DFT results

crystal & symmetry & method & result \\
\hline
AlCrNi2C & P4/mmm & HSE & enthalpy of formation -0.1 eV atom⁻¹ \\
C$_{6}$H$_{10}$O$_{6}$ & No. 5 & evGW0@r²SCAN & calculated bandgap 8.6 eV \\